Within DFT-r2SCAN, Ba2AgP2O8 [#12] is found to have a TMF of 161 K, a θCW of -165 K, a width of the magnon spectrum of 84 meV and a highest magnon speed of 67 km s⁻¹.
Within r2SCAN shifted to the HSE06 gap with spin–orbit coupling, BiLaCs2Se4 [#10] is found to have a static index of refraction (electronic only) of 2.63, an ε_inf of 6.91, a RI at 589 nm of 3.18, a Δn (long-wavelength limit) of 0.226, a birefringence at 589 nm of 0.567 and an optical absorption edge at 1 μm⁻¹ (direct transitions only) of 2.11 eV.